First-principles data

optB88-vdW//rev-vdW-DF2 run on the reaction BH3* → BH2* + H* on Rh(111) precovered with 4.0 Cl per nm², 1.01 nm² cell (remark: the same calculation in rev-vdW-DF2 missed its lab check on clean surfaces' barriers) finished: activation barrier from the adsorbed reactant = 0.12 eV, reverse activation barrier from the separately adsorbed products = 0.11 eV, energy of the transition state less that on the clean surface, both relative to the gas = 0.33 eV
r²SCAN+rVV10//rev-vdW-DF2 run on bond scission of adsorbed AlCl2 that gives AlCl* and Cl* on molybdenum (110) (remark: this method puts whole depositions too far uphill) finished: reaction energy (each species adsorbed separately) = -0.74 eV